With r²SCAN, we obtain for Ti3Hf3GeSi2 [P-62m, #189] an E_form of -0.77 eV atom⁻¹. With PBEsol, we obtain for CaMg2InO [P4/mmm] an E_form of -1.15 eV atom⁻¹.